Relaxed structures from a DFT study of these cases:
- the etch step (*Si)2(*SiH)SiH + H2O2(g) → (*Si)(*SiH)SiH(OH) + *Si(OH) (H2O2 breaking the Si-Si back bond; biaxially strained by -2%) on Si(100)-(2×1), with one H on each dimer atom
- the etch step H2O2(g) → H2O (near the surface, with no covalent bond to it) + O (on the site's neighbour Si and a further Si), with the surface's Si-Si parted (the first reaction of H2O2 near the Si-Si back bond of (*Si)2(*SiH)SiH; biaxially strained by -2%) on Si(100)-(2×1), with one H on each dimer atom

They can include metastable forms, forms that only their symmetry keeps from distorting, and reference structures, such as a clean host or a free molecule. Many lattices were held, and may come from another functional. Learned potentials proposed many of the starting structures, and made any amorphous part.

A slab (26 H, 2 O and 56 Si atoms), relaxed in r2SCAN+rVV10 with the first 32 atoms held:
84
Lattice="10.6541 0 0 0 10.6541 0 0 0 25" pbc="T T F"
H 0.79 0.79 6.005
H 6.115 0.787 6
H 1.874 1.874 6.005
H 7.203 1.876 6
H 3.453 3.453 6.005
H 8.778 3.451 6
H 4.537 4.537 6.005
H 9.867 4.54 6
H 0.787 6.115 6
H 6.117 6.117 6.005
H 1.876 7.203 6
H 7.201 7.201 6.005
H 3.451 8.778 6
H 8.78 8.78 6.005
H 4.54 9.867 6
H 9.864 9.864 6.005
Si 0 0 6.928
Si 5.327 0 6.928
Si 2.663 2.663 6.928
Si 7.99 2.663 6.928
Si 0 5.327 6.928
Si 5.327 5.327 6.928
Si 2.663 7.99 6.928
Si 7.99 7.99 6.928
Si 3.995 1.332 8.287
Si 9.322 1.332 8.287
Si 1.332 3.995 8.287
Si 6.659 3.995 8.287
Si 3.995 6.659 8.287
Si 9.322 6.659 8.287
Si 1.332 9.322 8.287
Si 6.659 9.322 8.287
Si 7.968 0.023 9.663
Si 5.35 2.642 9.663
Si 10.631 2.687 9.662
Si 8.012 5.305 9.664
Si 2.641 5.352 9.663
Si 0.024 7.968 9.664
Si 5.304 8.012 9.664
Si 2.688 10.629 9.663
Si 1.331 1.33 10.958
Si 3.999 4.001 10.961
Si 6.655 6.656 10.964
Si 9.324 9.324 10.961
Si 6.658 1.331 11.114
Si 9.325 3.999 11.114
Si 1.338 6.666 11.118
Si 3.993 9.317 11.118
Si 2.664 2.666 12.29
Si 5.319 5.335 12.311
Si 7.99 7.991 12.295
Si 0.006 10.651 12.302
Si 7.989 2.668 12.524
Si 0.007 5.331 12.526
Si 2.67 7.988 12.548
Si 5.326 10.65 12.527
Si 9.391 1.271 13.788
Si 3.932 1.405 13.786
Si 1.409 3.934 13.791
Si 6.594 4.066 13.798
Si 4.066 6.593 13.832
Si 9.253 6.722 13.792
Si 6.723 9.249 13.796
Si 1.271 9.394 13.812
Si 2.175 0.51 15.033
Si 0.477 2.197 15.036
Si 4.85 3.14 15.044
Si 7.511 5.811 15.049
Si 10.15 8.487 15.027
Si 8.461 10.186 15.038
Si 3.151 4.831 15.06
Si 5.82 7.509 15.065
H 2.579 0.185 16.436
H 0.08 2.588 16.42
H 5.244 2.724 16.422
H 2.739 5.179 16.447
H 7.919 5.408 16.427
H 5.459 7.917 16.449
H 10.53 8.083 16.422
H 8.068 10.577 16.423
O 2.729 8.01 16.536
H 1.776 7.91 16.704
H 3.257 9.501 17.557
O 3.176 8.564 17.8

A slab (26 H, 2 O and 56 Si atoms), relaxed in r2SCAN+rVV10 with the first 32 atoms held:
84
Lattice="10.6541 0 0 0 10.6541 0 0 0 25" pbc="T T F"
H 0.79 0.79 6.005
H 6.115 0.787 6
H 1.874 1.874 6.005
H 7.203 1.876 6
H 3.453 3.453 6.005
H 8.778 3.451 6
H 4.537 4.537 6.005
H 9.867 4.54 6
H 0.787 6.115 6
H 6.117 6.117 6.005
H 1.876 7.203 6
H 7.201 7.201 6.005
H 3.451 8.778 6
H 8.78 8.78 6.005
H 4.54 9.867 6
H 9.864 9.864 6.005
Si 0 0 6.928
Si 5.327 0 6.928
Si 2.663 2.663 6.928
Si 7.99 2.663 6.928
Si 0 5.327 6.928
Si 5.327 5.327 6.928
Si 2.663 7.99 6.928
Si 7.99 7.99 6.928
Si 3.995 1.332 8.287
Si 9.322 1.332 8.287
Si 1.332 3.995 8.287
Si 6.659 3.995 8.287
Si 3.995 6.659 8.287
Si 9.322 6.659 8.287
Si 1.332 9.322 8.287
Si 6.659 9.322 8.287
Si 7.974 0.023 9.662
Si 5.35 2.644 9.663
Si 10.636 2.673 9.679
Si 8.016 5.299 9.667
Si 2.633 5.362 9.659
Si 0.024 7.97 9.664
Si 5.307 8.01 9.65
Si 2.677 10.634 9.663
Si 3.986 4.004 10.946
Si 1.315 1.296 10.998
Si 6.642 6.649 10.952
Si 9.319 9.314 10.965
Si 6.675 1.34 11.109
Si 9.334 3.999 11.128
Si 1.34 6.679 11.125
Si 4.007 9.33 11.089
Si 2.646 2.685 12.28
Si 5.311 5.326 12.302
Si 7.955 8 12.278
Si 10.647 10.591 12.366
Si 5.321 0.016 12.5
Si 8.011 2.651 12.544
Si 0.006 5.351 12.54
Si 2.711 7.997 12.523
Si 3.98 1.477 13.746
Si 9.391 1.233 13.84
Si 1.398 3.941 13.799
Si 6.593 4.06 13.779
Si 4.06 6.583 13.825
Si 9.189 6.721 13.763
Si 6.681 9.255 13.774
Si 1.442 9.463 13.839
Si 2.28 0.608 15.03
Si 4.865 3.177 15.042
Si 7.475 5.799 15.022
Si 0.493 2.196 15.053
Si 3.141 4.839 15.068
Si 5.802 7.509 15.055
O 0.73 8.669 15.126
Si 8.346 10.203 15.091
Si 9.786 8.311 15.353
H 7.827 0.031 16.405
H 2.686 0.192 16.406
H 0.115 2.594 16.44
H 5.259 2.726 16.408
H 7.92 5.407 16.391
H 5.49 7.925 16.447
H 2.013 8.171 16.394
H 2.733 5.197 16.451
H 9.675 7.771 16.736
O 2.824 7.892 16.848
H 3.156 8.696 17.26

A slab (26 H, 2 O and 56 Si atoms), relaxed in r2SCAN+rVV10 with the first 32 atoms held:
84
Lattice="10.6541 0 0 0 10.6541 0 0 0 25" pbc="T T F"
H 0.79 0.79 6.005
H 6.115 0.787 6
H 1.874 1.874 6.005
H 7.203 1.876 6
H 3.453 3.453 6.005
H 8.778 3.451 6
H 4.537 4.537 6.005
H 9.867 4.54 6
H 0.787 6.115 6
H 6.117 6.117 6.005
H 1.876 7.203 6
H 7.201 7.201 6.005
H 3.451 8.778 6
H 8.78 8.78 6.005
H 4.54 9.867 6
H 9.864 9.864 6.005
Si 0 0 6.928
Si 5.327 0 6.928
Si 2.663 2.663 6.928
Si 7.99 2.663 6.928
Si 0 5.327 6.928
Si 5.327 5.327 6.928
Si 2.663 7.99 6.928
Si 7.99 7.99 6.928
Si 3.995 1.332 8.287
Si 9.322 1.332 8.287
Si 1.332 3.995 8.287
Si 6.659 3.995 8.287
Si 3.995 6.659 8.287
Si 9.322 6.659 8.287
Si 1.332 9.322 8.287
Si 6.659 9.322 8.287
Si 7.968 0.023 9.663
Si 5.349 2.642 9.663
Si 10.631 2.687 9.663
Si 8.012 5.305 9.664
Si 2.641 5.352 9.663
Si 0.024 7.968 9.663
Si 5.303 8.013 9.664
Si 2.687 10.629 9.664
Si 1.331 1.33 10.959
Si 3.999 4.001 10.961
Si 6.655 6.657 10.963
Si 9.324 9.324 10.961
Si 6.657 1.331 11.114
Si 9.325 3.999 11.114
Si 1.338 6.666 11.118
Si 3.993 9.318 11.119
Si 2.664 2.666 12.291
Si 5.319 5.335 12.311
Si 7.989 7.992 12.295
Si 0.005 10.651 12.302
Si 7.988 2.668 12.524
Si 0.007 5.332 12.525
Si 2.67 7.988 12.548
Si 5.326 10.65 12.528
Si 9.389 1.27 13.789
Si 3.932 1.405 13.788
Si 1.408 3.935 13.791
Si 6.594 4.066 13.798
Si 4.066 6.593 13.831
Si 9.252 6.723 13.79
Si 6.722 9.248 13.797
Si 1.27 9.394 13.813
Si 2.172 0.512 15.032
Si 0.474 2.2 15.035
Si 4.85 3.141 15.044
Si 7.512 5.81 15.048
Si 10.149 8.486 15.028
Si 8.46 10.186 15.039
Si 3.152 4.831 15.06
Si 5.821 7.508 15.066
H 2.573 0.191 16.438
H 0.078 2.591 16.419
H 5.245 2.727 16.422
H 2.739 5.179 16.447
H 7.921 5.407 16.425
H 10.523 8.08 16.424
H 8.069 10.577 16.424
H 5.462 7.913 16.451
O 2.733 8.011 16.507
H 1.791 7.856 16.687
H 3.191 9.518 17.541
O 3.164 8.574 17.774

A slab (26 H, 2 O and 56 Si atoms), relaxed in r2SCAN+rVV10 with the first 32 atoms held:
84
Lattice="10.6541 0 0 0 10.6541 0 0 0 25" pbc="T T F"
H 0.79 0.79 6.005
H 6.115 0.787 6
H 1.874 1.874 6.005
H 7.203 1.876 6
H 3.453 3.453 6.005
H 8.778 3.451 6
H 4.537 4.537 6.005
H 9.867 4.54 6
H 0.787 6.115 6
H 6.117 6.117 6.005
H 1.876 7.203 6
H 7.201 7.201 6.005
H 3.451 8.778 6
H 8.78 8.78 6.005
H 4.54 9.867 6
H 9.864 9.864 6.005
Si 0 0 6.928
Si 5.327 0 6.928
Si 2.663 2.663 6.928
Si 7.99 2.663 6.928
Si 0 5.327 6.928
Si 5.327 5.327 6.928
Si 2.663 7.99 6.928
Si 7.99 7.99 6.928
Si 3.995 1.332 8.287
Si 9.322 1.332 8.287
Si 1.332 3.995 8.287
Si 6.659 3.995 8.287
Si 3.995 6.659 8.287
Si 9.322 6.659 8.287
Si 1.332 9.322 8.287
Si 6.659 9.322 8.287
Si 2.638 5.344 9.648
Si 0.014 7.967 9.645
Si 5.311 8.016 9.648
Si 2.688 10.64 9.645
Si 7.978 0.028 9.68
Si 5.344 2.661 9.682
Si 10.628 2.674 9.68
Si 7.994 5.309 9.681
Si 1.347 1.3 10.989
Si 3.985 4.04 10.996
Si 6.615 6.669 10.995
Si 9.352 9.309 10.986
Si 6.658 1.34 11.127
Si 9.317 3.998 11.125
Si 1.3 6.632 11.078
Si 4.025 9.356 11.077
Si 2.663 2.67 12.302
Si 7.985 7.992 12.3
Si 0.101 10.551 12.346
Si 5.197 5.458 12.373
Si 2.654 8.003 12.373
Si 5.328 0.007 12.546
Si 7.984 2.674 12.539
Si 10.651 5.326 12.546
Si 9.437 1.221 13.791
Si 3.922 1.411 13.801
Si 1.41 3.93 13.804
Si 6.535 4.127 13.795
Si 9.251 6.74 13.798
Si 6.725 9.248 13.801
Si 3.703 6.949 14.373
Si 1.627 9.031 14.369
Si 0.493 2.178 15.05
Si 8.479 10.164 15.045
Si 2.217 0.522 15.134
Si 4.831 3.162 15.055
Si 7.502 5.831 15.053
Si 5.842 7.55 15.148
Si 10.137 8.444 15.136
Si 3.105 4.813 15.157
O 2.663 7.994 15.248
H 0.065 2.587 16.419
H 5.259 2.736 16.418
H 7.924 5.405 16.419
H 8.068 10.587 16.415
H 2.708 0.385 16.541
H 10.272 7.961 16.543
H 5.719 8.051 16.55
H 2.606 4.937 16.557
H 2.799 7.739 17.126
O 2.96 7.435 18.033
H 3.375 8.184 18.471

A slab (26 H, 2 O and 56 Si atoms), relaxed in r2SCAN+rVV10 with the first 32 atoms held:
84
Lattice="10.6541 0 0 0 10.6541 0 0 0 25" pbc="T T F"
H 0.79 0.79 6.005
H 6.115 0.787 6
H 1.874 1.874 6.005
H 7.203 1.876 6
H 3.453 3.453 6.005
H 8.778 3.451 6
H 4.537 4.537 6.005
H 9.867 4.54 6
H 0.787 6.115 6
H 6.117 6.117 6.005
H 1.876 7.203 6
H 7.201 7.201 6.005
H 3.451 8.778 6
H 8.78 8.78 6.005
H 4.54 9.867 6
H 9.864 9.864 6.005
Si 0 0 6.928
Si 5.327 0 6.928
Si 2.663 2.663 6.928
Si 7.99 2.663 6.928
Si 0 5.327 6.928
Si 5.327 5.327 6.928
Si 2.663 7.99 6.928
Si 7.99 7.99 6.928
Si 3.995 1.332 8.287
Si 9.322 1.332 8.287
Si 1.332 3.995 8.287
Si 6.659 3.995 8.287
Si 3.995 6.659 8.287
Si 9.322 6.659 8.287
Si 1.332 9.322 8.287
Si 6.659 9.322 8.287
Si 7.967 0.022 9.663
Si 5.348 2.641 9.664
Si 10.631 2.688 9.664
Si 2.64 5.349 9.665
Si 8.016 5.304 9.664
Si 0.023 7.965 9.664
Si 5.304 8.014 9.663
Si 2.686 10.632 9.663
Si 1.334 1.335 10.961
Si 3.991 3.992 10.965
Si 6.66 6.658 10.96
Si 9.321 9.319 10.96
Si 6.659 1.333 11.115
Si 9.328 4.001 11.119
Si 1.328 6.653 11.119
Si 3.993 9.32 11.115
Si 0 0 12.291
Si 2.654 2.669 12.311
Si 5.326 5.327 12.295
Si 7.992 7.987 12.303
Si 5.323 0.002 12.526
Si 7.995 2.666 12.525
Si 0.006 5.322 12.549
Si 2.663 7.984 12.528
Si 9.397 1.269 13.79
Si 3.927 1.399 13.799
Si 1.402 3.927 13.831
Si 6.587 4.057 13.791
Si 4.058 6.582 13.797
Si 9.257 6.727 13.813
Si 6.722 9.257 13.792
Si 1.267 9.393 13.789
Si 2.183 0.475 15.046
Si 4.847 3.144 15.047
Si 7.483 5.819 15.032
Si 5.794 7.519 15.042
Si 10.158 8.501 15.03
Si 8.461 10.189 15.036
Si 0.485 2.166 15.059
Si 3.156 4.842 15.067
H 2.576 0.056 16.424
H 0.074 2.514 16.447
H 5.259 2.741 16.423
H 7.856 5.418 16.429
H 5.401 7.908 16.427
H 10.557 8.177 16.435
H 8.071 10.584 16.42
H 2.799 5.247 16.453
O 0.079 5.339 16.521
H 9.781 5.206 16.666
H 0.516 6.863 17.537
O 0.471 5.925 17.788

A slab (26 H, 2 O and 56 Si atoms), relaxed in r2SCAN+rVV10 with the first 32 atoms held:
84
Lattice="10.6541 0 0 0 10.6541 0 0 0 25" pbc="T T F"
H 0.79 0.79 6.005
H 6.115 0.787 6
H 1.874 1.874 6.005
H 7.203 1.876 6
H 3.453 3.453 6.005
H 8.778 3.451 6
H 4.537 4.537 6.005
H 9.867 4.54 6
H 0.787 6.115 6
H 6.117 6.117 6.005
H 1.876 7.203 6
H 7.201 7.201 6.005
H 3.451 8.778 6
H 8.78 8.78 6.005
H 4.54 9.867 6
H 9.864 9.864 6.005
Si 0 0 6.928
Si 5.327 0 6.928
Si 2.663 2.663 6.928
Si 7.99 2.663 6.928
Si 0 5.327 6.928
Si 5.327 5.327 6.928
Si 2.663 7.99 6.928
Si 7.99 7.99 6.928
Si 3.995 1.332 8.287
Si 9.322 1.332 8.287
Si 1.332 3.995 8.287
Si 6.659 3.995 8.287
Si 3.995 6.659 8.287
Si 9.322 6.659 8.287
Si 1.332 9.322 8.287
Si 6.659 9.322 8.287
Si 7.968 0.021 9.664
Si 5.35 2.641 9.664
Si 10.631 2.69 9.663
Si 2.639 5.35 9.664
Si 8.014 5.305 9.664
Si 0.023 7.966 9.665
Si 5.306 8.012 9.663
Si 2.686 10.632 9.663
Si 1.332 1.335 10.958
Si 3.993 3.996 10.961
Si 6.663 6.661 10.963
Si 9.32 9.318 10.964
Si 6.661 1.333 11.115
Si 9.326 4.001 11.118
Si 1.326 6.653 11.119
Si 3.994 9.32 11.113
Si -0.001 0.003 12.293
Si 2.662 2.664 12.303
Si 5.328 5.327 12.295
Si 7.999 7.982 12.311
Si 7.994 2.669 12.527
Si 10.652 5.328 12.549
Si 2.66 7.986 12.526
Si 5.329 10.65 12.524
Si 9.394 1.271 13.792
Si 3.93 1.392 13.791
Si 1.395 3.918 13.814
Si 6.597 4.07 13.794
Si 4.067 6.596 13.793
Si 9.252 6.72 13.83
Si 6.723 9.252 13.796
Si 1.265 9.392 13.787
Si 2.187 0.472 15.04
Si 4.862 3.13 15.036
Si 3.174 4.828 15.026
Si 5.809 7.508 15.049
Si 10.159 8.5 15.032
Si 8.463 10.188 15.036
Si 0.488 2.161 15.059
Si 7.497 5.807 15.067
H 2.59 0.066 16.418
H 0.093 2.521 16.448
H 5.248 2.744 16.424
H 2.815 5.22 16.43
H 5.401 7.911 16.427
H 10.575 8.186 16.437
H 8.076 10.579 16.423
O 10.653 5.348 16.487
H 7.859 5.4 16.451
H 0.943 5.211 16.67
H 10.123 6.821 17.533
O 10.2 5.878 17.761

A slab (26 H, 2 O and 56 Si atoms), relaxed in r2SCAN+rVV10 with the first 32 atoms held:
84
Lattice="10.6541 0 0 0 10.6541 0 0 0 25" pbc="T T F"
H 0.79 0.79 6.005
H 6.115 0.787 6
H 1.874 1.874 6.005
H 7.203 1.876 6
H 3.453 3.453 6.005
H 8.778 3.451 6
H 4.537 4.537 6.005
H 9.867 4.54 6
H 0.787 6.115 6
H 6.117 6.117 6.005
H 1.876 7.203 6
H 7.201 7.201 6.005
H 3.451 8.778 6
H 8.78 8.78 6.005
H 4.54 9.867 6
H 9.864 9.864 6.005
Si 0 0 6.928
Si 5.327 0 6.928
Si 2.663 2.663 6.928
Si 7.99 2.663 6.928
Si 0 5.327 6.928
Si 5.327 5.327 6.928
Si 2.663 7.99 6.928
Si 7.99 7.99 6.928
Si 3.995 1.332 8.287
Si 9.322 1.332 8.287
Si 1.332 3.995 8.287
Si 6.659 3.995 8.287
Si 3.995 6.659 8.287
Si 9.322 6.659 8.287
Si 1.332 9.322 8.287
Si 6.659 9.322 8.287
Si 7.969 0.021 9.661
Si 5.348 2.642 9.662
Si 10.634 2.691 9.661
Si 8.016 5.308 9.663
Si 2.64 5.35 9.668
Si 0.025 7.965 9.668
Si 5.301 8.01 9.662
Si 2.684 10.627 9.662
Si 1.332 1.333 10.956
Si 3.997 3.997 10.966
Si 6.656 6.657 10.962
Si 9.322 9.32 10.962
Si 6.658 1.331 11.108
Si 9.346 4.019 11.112
Si 1.334 6.659 11.128
Si 3.971 9.296 11.115
Si 10.652 0.005 12.295
Si 2.665 2.657 12.3
Si 5.324 5.333 12.308
Si 7.988 7.989 12.3
Si 8.006 2.685 12.49
Si 5.31 10.631 12.493
Si 0.018 5.34 12.567
Si 2.652 7.971 12.572
Si 9.386 1.297 13.765
Si 3.933 1.365 13.771
Si 1.433 3.924 13.826
Si 6.619 4.06 13.77
Si 4.064 6.564 13.844
Si 9.249 6.747 13.825
Si 6.694 9.251 13.773
Si 1.235 9.394 13.815
Si 2.178 0.485 15.041
Si 0.479 2.179 15.041
Si 4.918 3.069 15
Si 7.502 5.807 15.048
Si 10.07 8.571 15.044
Si 8.394 10.252 14.995
Si 3.238 4.75 15.075
Si 5.812 7.511 15.059
O 1.317 6.654 15.856
H 7.996 0 16.376
H 2.57 0.081 16.427
H 0.073 2.566 16.426
H 5.33 2.655 16.374
H 7.902 5.398 16.429
H 5.437 7.92 16.443
H 2.997 4.969 16.526
H 0.95 6.069 16.539
H 10.335 8.365 16.502
O 2.177 7.508 16.649
H 1.617 8.306 16.712

A slab (26 H, 2 O and 56 Si atoms), relaxed in r2SCAN+rVV10 with the first 32 atoms held:
84
Lattice="10.6541 0 0 0 10.6541 0 0 0 25" pbc="T T F"
H 0.79 0.79 6.005
H 6.115 0.787 6
H 1.874 1.874 6.005
H 7.203 1.876 6
H 3.453 3.453 6.005
H 8.778 3.451 6
H 4.537 4.537 6.005
H 9.867 4.54 6
H 0.787 6.115 6
H 6.117 6.117 6.005
H 1.876 7.203 6
H 7.201 7.201 6.005
H 3.451 8.778 6
H 8.78 8.78 6.005
H 4.54 9.867 6
H 9.864 9.864 6.005
Si 0 0 6.928
Si 5.327 0 6.928
Si 2.663 2.663 6.928
Si 7.99 2.663 6.928
Si 0 5.327 6.928
Si 5.327 5.327 6.928
Si 2.663 7.99 6.928
Si 7.99 7.99 6.928
Si 3.995 1.332 8.287
Si 9.322 1.332 8.287
Si 1.332 3.995 8.287
Si 6.659 3.995 8.287
Si 3.995 6.659 8.287
Si 9.322 6.659 8.287
Si 1.332 9.322 8.287
Si 6.659 9.322 8.287
Si 7.968 0.023 9.663
Si 5.349 2.641 9.663
Si 10.631 2.686 9.663
Si 8.012 5.304 9.664
Si 2.641 5.352 9.664
Si 0.025 7.968 9.664
Si 5.303 8.013 9.664
Si 2.687 10.629 9.664
Si 1.331 1.329 10.961
Si 3.998 3.999 10.961
Si 6.655 6.656 10.963
Si 9.324 9.322 10.961
Si 6.657 1.33 11.115
Si 9.323 3.995 11.114
Si 1.338 6.664 11.118
Si 3.991 9.317 11.119
Si 2.664 2.664 12.293
Si 5.319 5.333 12.309
Si 7.989 7.99 12.294
Si 0.002 10.651 12.304
Si 7.988 2.664 12.526
Si 0.005 5.33 12.524
Si 2.669 7.986 12.549
Si 5.326 10.647 12.528
Si 9.386 1.266 13.794
Si 3.932 1.4 13.79
Si 1.406 3.933 13.791
Si 6.592 4.063 13.796
Si 4.067 6.589 13.829
Si 9.252 6.721 13.789
Si 6.722 9.244 13.796
Si 1.265 9.39 13.814
Si 2.169 0.508 15.031
Si 0.472 2.198 15.036
Si 4.85 3.138 15.044
Si 7.513 5.806 15.045
Si 10.147 8.482 15.031
Si 8.456 10.18 15.043
Si 3.151 4.827 15.056
Si 5.82 7.503 15.066
H 2.566 0.185 16.438
H 0.085 2.592 16.423
H 5.25 2.729 16.422
H 2.742 5.173 16.446
H 7.928 5.404 16.421
H 10.523 8.073 16.425
H 8.061 10.571 16.427
H 5.463 7.906 16.453
O 2.728 7.991 16.481
H 1.801 7.758 16.65
H 3.085 9.5 17.549
O 3.103 8.553 17.767

A slab (26 H, 2 O and 56 Si atoms), relaxed in r2SCAN+rVV10 with the first 32 atoms held:
84
Lattice="10.6541 0 0 0 10.6541 0 0 0 25" pbc="T T F"
H 0.79 0.79 6.005
H 6.115 0.787 6
H 1.874 1.874 6.005
H 7.203 1.876 6
H 3.453 3.453 6.005
H 8.778 3.451 6
H 4.537 4.537 6.005
H 9.867 4.54 6
H 0.787 6.115 6
H 6.117 6.117 6.005
H 1.876 7.203 6
H 7.201 7.201 6.005
H 3.451 8.778 6
H 8.78 8.78 6.005
H 4.54 9.867 6
H 9.864 9.864 6.005
Si 0 0 6.928
Si 5.327 0 6.928
Si 2.663 2.663 6.928
Si 7.99 2.663 6.928
Si 0 5.327 6.928
Si 5.327 5.327 6.928
Si 2.663 7.99 6.928
Si 7.99 7.99 6.928
Si 3.995 1.332 8.287
Si 9.322 1.332 8.287
Si 1.332 3.995 8.287
Si 6.659 3.995 8.287
Si 3.995 6.659 8.287
Si 9.322 6.659 8.287
Si 1.332 9.322 8.287
Si 6.659 9.322 8.287
Si 7.965 0.026 9.66
Si 5.345 2.649 9.663
Si 10.638 2.68 9.661
Si 2.646 5.347 9.663
Si 7.99 5.315 9.651
Si 0.039 7.957 9.658
Si 5.302 8.012 9.67
Si 2.686 10.634 9.686
Si 9.341 9.323 10.932
Si 1.353 1.368 10.996
Si 4.019 4.025 10.974
Si 6.65 6.658 10.978
Si 6.641 1.33 11.107
Si 9.28 3.974 11.067
Si 1.343 6.645 11.122
Si 3.983 9.293 11.141
Si 2.706 2.719 12.349
Si 8.006 8.008 12.273
Si 0.022 10.636 12.282
Si 5.339 5.329 12.353
Si 5.309 0.007 12.525
Si 7.979 2.655 12.518
Si 10.589 5.314 12.454
Si 2.683 7.929 12.588
Si 1.221 3.859 13.742
Si 9.358 1.21 13.751
Si 3.931 1.406 13.829
Si 6.606 4.038 13.828
Si 9.254 6.724 13.765
Si 6.759 9.293 13.756
Si 1.27 9.367 13.793
Si 4.128 6.584 13.902
Si 2.17 0.462 15.042
Si 0.421 2.09 15.009
O 1.922 4.814 14.979
Si 7.53 5.824 15.037
Si 5.898 7.574 15.019
Si 10.173 8.457 15.029
Si 8.48 10.153 15.035
Si 4.942 3.039 15.143
Si 3.842 5.068 15.724
H 1.396 4.863 15.792
H 2.546 0.082 16.434
H 5.549 2.455 16.378
H 0.031 2.583 16.366
H 5.137 5.482 16.435
H 7.966 5.456 16.416
H 5.523 8.002 16.398
H 10.568 8.045 16.409
H 8.079 10.571 16.409
O 2.862 5.248 17.082
H 3.371 5.503 17.856

A slab (26 H, 2 O and 56 Si atoms), relaxed in r2SCAN+rVV10 with the first 32 atoms held:
84
Lattice="10.6541 0 0 0 10.6541 0 0 0 25" pbc="T T F"
H 0.79 0.79 6.005
H 6.115 0.787 6
H 1.874 1.874 6.005
H 7.203 1.876 6
H 3.453 3.453 6.005
H 8.778 3.451 6
H 4.537 4.537 6.005
H 9.867 4.54 6
H 0.787 6.115 6
H 6.117 6.117 6.005
H 1.876 7.203 6
H 7.201 7.201 6.005
H 3.451 8.778 6
H 8.78 8.78 6.005
H 4.54 9.867 6
H 9.864 9.864 6.005
Si 0 0 6.928
Si 5.327 0 6.928
Si 2.663 2.663 6.928
Si 7.99 2.663 6.928
Si 0 5.327 6.928
Si 5.327 5.327 6.928
Si 2.663 7.99 6.928
Si 7.99 7.99 6.928
Si 3.995 1.332 8.287
Si 9.322 1.332 8.287
Si 1.332 3.995 8.287
Si 6.659 3.995 8.287
Si 3.995 6.659 8.287
Si 9.322 6.659 8.287
Si 1.332 9.322 8.287
Si 6.659 9.322 8.287
Si 0.002 2.666 9.65
Si 7.966 5.329 9.634
Si 7.97 0.024 9.657
Si 5.345 2.647 9.668
Si 2.651 5.348 9.665
Si 0.045 7.96 9.661
Si 5.293 8.014 9.673
Si 2.686 10.634 9.706
Si 9.355 9.336 10.935
Si 1.378 1.395 11.029
Si 4.016 4.021 10.982
Si 9.257 3.96 10.989
Si 6.64 6.667 10.987
Si 6.641 1.316 11.105
Si 1.346 6.641 11.125
Si 3.971 9.265 11.169
Si 7.996 8.033 12.263
Si 0.057 10.634 12.291
Si 2.67 2.806 12.411
Si 5.351 5.306 12.365
Si 10.524 5.306 12.357
Si 5.293 0.01 12.526
Si 8.036 2.626 12.473
Si 2.688 7.88 12.649
Si 9.276 6.749 13.711
Si 9.422 1.234 13.76
Si 3.933 1.441 13.819
Si 1.143 4.014 13.785
Si 6.71 4.032 13.775
Si 6.757 9.31 13.759
Si 1.304 9.38 13.821
Si 4.137 6.482 13.984
O 1.489 5.307 14.769
Si 7.593 5.827 15.005
Si 5.927 7.557 15.01
Si 10.185 8.457 15.015
Si 8.504 10.169 15.027
Si 2.186 0.508 15.061
Si 0.461 2.17 15.051
Si 5.169 2.92 15.124
H 1.712 5.12 15.704
Si 4.174 4.921 15.843
H 5.822 2.26 16.295
H 0.002 2.542 16.423
H 8.027 5.445 16.381
H 5.585 7.959 16.407
H 10.546 8.016 16.395
H 8.104 10.578 16.405
H 2.575 0.125 16.451
H 5.196 5.485 16.777
O 2.838 4.722 16.858
H 2.92 5.15 17.715
